DFT results

At the harmonic transition-state theory on r2SCAN+rVV10//rev-vdW-DF2 level, the reaction Mo(cyclo[CCHCHCHCH])(Cp)* → Mo(Cp)* + cyclo[CCHCHCHCH]* on Si-terminated hexagonal MoSi2(10-11) (remark: the same calculation in rev-vdW-DF2 missed its lab check on barriers; the saddle has no imaginary mode on a rigid slab) shows a log10 of the forward rate constant in s⁻¹ (200 °C) of 9.2, a log10 of the forward rate constant in s⁻¹ (300 °C) of 9.8, a log10 of the forward rate constant in s⁻¹ (400 °C) of 10.3 and a log10 of the backward rate constant in s⁻¹ (300 °C, per site at unit coverages) of 6.4. According to harmonic transition-state theory on r2SCAN+rVV10//rev-vdW-DF2, CH2CH* → C2H2* + H* on the Al-terminated NiAl(100) surface (remark: the same calculation in rev-vdW-DF2 missed its lab check on barriers) has a log10 of the forward rate constant in s⁻¹ (200 °C) of 7.5, a log10 of the forward rate constant in s⁻¹ (300 °C) of 8.5, a log10 of the forward rate constant in s⁻¹ (400 °C) of 9.1 and a log10 of the backward rate constant in s⁻¹ (300 °C, per site at unit coverages) of 5.9. At the harmonic transition-state theory on RPBE//rev-vdW-DF2 level, the reaction Ni(tmeda)Cl2* → Ni(CH3N(CH2)CH2CH2N(CH3)CH3)Cl2* + H* on Ni/Si-terminated NiSi(111) precovered with 5.2 Cl per nm² (1.54 nm² cell, tmeda: tetramethylethylenediamine) (remark: the layer rearranges into a higher form than its reference, and a lower one may exist; the search may have missed a lower arrangement of the layer; may be too fast, as any rise to the separated fragments isn't counted; may be bound too weakly, as this method favours another spin; the reactant is unbound in this method, so this means little) shows a log10 of the forward rate constant in s⁻¹ (200 °C) of -11.3, a log10 of the forward rate constant in s⁻¹ (300 °C) of -7.2 and a log10 of the forward rate constant in s⁻¹ (400 °C) of -4.3. According to harmonic transition-state theory on r2SCAN+rVV10//rev-vdW-DF2, the splitting of surface-bound TiCl4 into surface-bound TiCl3 and one chlorine adatom on the Si termination of C54-TiSi2(111) precovered with CH3 at an areal density of 8.8 nm⁻² (1.36 nm² surface supercell) (remark: the same calculation in rev-vdW-DF2 missed its lab check on clean surfaces' barriers; the surface itself rearranges; an adsorbed state may be short-lived; may include a further rebuilding of the surface; may be too fast, as any rise to the separated fragments isn't counted) has a log10 of the forward rate constant in s⁻¹ (200 °C) of -3.0, a log10 of the forward rate constant in s⁻¹ (300 °C) of -0.3 and a log10 of the forward rate constant in s⁻¹ (400 °C) of 1.5. According to harmonic transition-state theory on optB88-vdW//rev-vdW-DF2, Ir(hfac)* → Ir(CF3C(O)CC(CF3)O)* + H* over Ir(100), hfac being hexafluoroacetylacetonate (hfac: hexafluoroacetylacetonate) (remark: the same calculation in rev-vdW-DF2 missed its lab check on barriers) has a log10 of the forward rate constant in s⁻¹ (200 °C) of 5.6, a log10 of the forward rate constant in s⁻¹ (300 °C) of 7.1, a log10 of the forward rate constant in s⁻¹ (400 °C) of 8.1 and a log10 of the backward rate constant in s⁻¹ (300 °C, per site at unit coverages) of 2.6. At the harmonic transition-state theory on optB88-vdW//rev-vdW-DF2 level, the reaction EtCpH* → (EtCp)* + H* on Al-terminated Ni2Al3(10-11) (EtCpH: 1-ethylcyclopentadiene) (remark: the same calculation in rev-vdW-DF2 missed its lab check on barriers) shows a log10 of the forward rate constant in s⁻¹ (200 °C) of 8.9, a log10 of the forward rate constant in s⁻¹ (300 °C) of 9.7, a log10 of the forward rate constant in s⁻¹ (400 °C) of 10.3, a log10 of the backward rate constant in s⁻¹ (300 °C, per site at unit coverages) of 5.4 and a log10 of the reaction probability per collision from the gas (300 °C) of 0.0. According to harmonic transition-state theory on RPBE//rev-vdW-DF2, the reaction Ru(EtCp)2* + H* → Ru(EtCp)* + EtCpH* on Ru(10-11) (EtCpH: 1-ethylcyclopentadiene) (remark: the path may rise further; only an estimate, as no saddle converged) has a log10 of the forward rate constant in s⁻¹ (200 °C, per site at unit coverages) of -6.4, a log10 of the forward rate constant in s⁻¹ (300 °C, per site at unit coverages) of -3.0, a log10 of the forward rate constant in s⁻¹ (400 °C, per site at unit coverages) of -0.6 and a log10 of the backward rate constant in s⁻¹ (300 °C, per site at unit coverages) of -16.7. At the harmonic transition-state theory on RPBE//rev-vdW-DF2 level, the surface reaction MoO2I2_ads → MoO2I_ads + I_ads on Mo(110) with 10.7 × 10¹⁴ cm⁻² of preadsorbed H (1.12 nm² surface supercell) (remark: it may split as it lands; may be too fast, as any rise to the separated fragments isn't counted) shows a log10 of the forward rate constant in s⁻¹ (200 °C) of 11.8, a log10 of the forward rate constant in s⁻¹ (300 °C) of 11.9 and a log10 of the forward rate constant in s⁻¹ (400 °C) of 11.9. At the harmonic transition-state theory on rev-vdW-DF2 level, Hf(HI)NI2(ads) → HfNI2(ads) + HI(ads) on mixed-terminated (Hf/N) HfN(100) (remark: this method missed its lab check on barriers; freeing the products takes more than this barrier; a reactant or product has no intact minimum) shows a log10 of the forward rate constant in s⁻¹ (200 °C) of 10.6, a log10 of the forward rate constant in s⁻¹ (300 °C) of 11.0 and a log10 of the forward rate constant in s⁻¹ (400 °C) of 11.2. According to harmonic transition-state theory on optB88-vdW//rev-vdW-DF2, the reaction Cu(iPr-amd)* → Cu* + iPr-amd* on Al-terminated θ-CuAl2(001) precovered with 16.4 H per nm² (1.83 nm² cell, iPr-amd: N,N'-diisopropylacetamidinate) (remark: the same calculation in rev-vdW-DF2 missed its lab check on clean surfaces' barriers; the surface itself rearranges; the layer rearranges into a higher form than its reference, and a lower one may exist; may include a further rebuilding of the surface; the barrier may be far too high, as the top wasn't joined to the reactant; no saddle, as the path falls straight to the products; may be too fast, as any rise to the separated fragments isn't counted) has a log10 of the forward rate constant in s⁻¹ (200 °C) of -6.5, a log10 of the forward rate constant in s⁻¹ (300 °C) of -3.3 and a log10 of the forward rate constant in s⁻¹ (400 °C) of -1.0. According to harmonic transition-state theory on rev-vdW-DF2, the surface step RhCl* + H* → Rh* + HCl* on a Rh(100) surface (remark: this method missed its lab check on barriers; freeing the products takes more than this barrier; no saddle, and the path may rise further; a reactant or product has no intact minimum) has a log10 of the forward rate constant in s⁻¹ (200 °C, per site at unit coverages) of -1.7, a log10 of the forward rate constant in s⁻¹ (300 °C, per site at unit coverages) of 1.2 and a log10 of the forward rate constant in s⁻¹ (400 °C, per site at unit coverages) of 3.2. According to harmonic transition-state theory on rev-vdW-DF2, the step ZrBr4* + AlCl2* → AlBrCl2* + ZrBr3* on ZrAl3(110) (D0_23 structure, Al-terminated) (remark: this method missed its lab check on barriers) has a log10 of the forward rate constant in s⁻¹ (200 °C, per site at unit coverages) of 5.2, a log10 of the forward rate constant in s⁻¹ (300 °C, per site at unit coverages) of 6.4, a log10 of the forward rate constant in s⁻¹ (400 °C, per site at unit coverages) of 7.3 and a log10 of the backward rate constant in s⁻¹ (300 °C, per site at unit coverages) of 9.9.